DFT results

Calculations on Tl3FeI5 [No. 72] with r²SCAN+U+rVV10 yield a density of 6.51 g/cm³ and an energy above competing phases of 20 meV/atom. With DFT-r2SCAN, we obtain for Ag2GaBO4 [No. 2] a density of 6.67 g/cm³, an energy above competing phases of 61 meV/atom and a cohesive energy of 4.76 eV/atom. With DFT-r2SCAN, we obtain for MgTaN2 [No. 40] a density of 9.49 g/cm³, an energy above competing phases of 2 meV/atom, a cohesive energy of 6.17 eV/atom and a states at Fermi level of 0.02 per eV per atom. Calculations on ZrW2B6 [R-3m] with DFT-PBEsol yield a density of 10.32 g/cm³, an energy above competing phases of 21 meV/atom and a states at Fermi level of 0.26 per eV per atom. With DFT-r2SCAN, we obtain for MnAs [F-43m] a density of 4.61 g/cm³, an energy above competing phases of 282 meV/atom, a cohesive energy of 3.21 eV/atom and a states at Fermi level of 0.35 per eV per atom. In the lab, MnAs (phase not stated) shows a density of 6.18 g/cm³ (hexagonal). With DFT-r2SCAN, we obtain for Mn2PtAl [No. 123] a density of 9.57 g/cm³, an energy above competing phases of -9 meV/atom, a cohesive energy of 4.57 eV/atom and a states at Fermi level of 0.43 per eV per atom. Calculations on CaBiGaB2O7 [No. 35] with DFT-r2SCAN yield a density of 5.70 g/cm³, an energy above competing phases of 2 meV/atom and a cohesive energy of 5.71 eV/atom. Calculations on SrCa3Ti3VN8 [No. 25] with DFT-r2SCAN yield a density of 3.95 g/cm³, an energy above competing phases of 48 meV/atom, a cohesive energy of 5.61 eV/atom and a states at Fermi level of 0.08 per eV per atom. Calculations on InTe2 [No. 51] with r²SCAN+rVV10 yield a density of 5.72 g/cm³, an energy above competing phases of 10 meV/atom and a cohesive energy of 2.90 eV/atom. Calculations on LaGaWO6 [No. 13] with DFT-r2SCAN yield a density of 6.56 g/cm³, an energy above competing phases of 97 meV/atom and a cohesive energy of 6.21 eV/atom. With DFT-r2SCAN, we obtain for Ca4ScAsS4 [No. 129] a density of 3.01 g/cm³, an energy above competing phases of 23 meV/atom and a cohesive energy of 4.97 eV/atom. With DFT-r2SCAN, we obtain for FeHgSn2 [No. 164] a density of 9.00 g/cm³, an energy above competing phases of 99 meV/atom, a cohesive energy of 2.81 eV/atom and a states at Fermi level of 0.37 per eV per atom. Calculations on ZrTiVMn3 [P-3m1] with DFT-r2SCAN yield a density of 6.44 g/cm³, an energy above competing phases of 14 meV/atom, a cohesive energy of 4.27 eV/atom and a states at Fermi level of 0.64 per eV per atom. Calculations on ordered Rb0.25K0.5Li0.25Ge0.75Si0.25 [No. 19] with DFT-r2SCAN yield a density of 2.88 g/cm³, an energy above competing phases of 2 meV/atom and a cohesive energy of 2.83 eV/atom. With r²SCAN+rVV10, we obtain for Pd2HfTaSe6 [No. 8] (no spin) a density of 7.65 g/cm³, a cohesive energy of 4.85 eV/atom and a states at Fermi level of 0.442 per eV per atom. Calculations on In2B [No. 2] with DFT-PBEsol yield a density of 6.32 g/cm³ and a states at Fermi level of 0.15 per eV per atom.